- Be₂MgTe₃(0 1 0) surface (#9), 6.3 Å thin film: HSE ionization energy 5.77 eV
- Ag₂AsMn₂S₆(1 1 0) surface (#12), 5.1 Å thin film: HSE (remark: not the ground state; doubtful) ionization energy 5.80 eV
- AsAuHLa(11-20) surface (#156), 13.0 Å thin film: HSE ionization energy 4.21 eV
- Cl₆ReTl₂(1 1 1) surface (#225), 16.9 Å thin film: HSE (remark: not the ground state) ionization energy 6.81 eV
- RbBrF₆ (rubidium hexafluoridobromate(V)) (#166), (11-20) face, 7.8 Å thin film: GGA-PBEsol ionization energy 8.51 eV
- Br₃ClCs₂Hg(1 0 0) surface (#71), 5.4 Å thin film: BEEF-vdW ionization energy 5.77 eV
- Ge₂Se₂SnTe(1 1 0) surface (#36), 11.4 Å thin film: TPSS ionization energy 4.50 eV
- Al₃AsGaN₃(11-20) surface (#156), 6.5 Å thin film: r²SCAN ionization energy 4.76 eV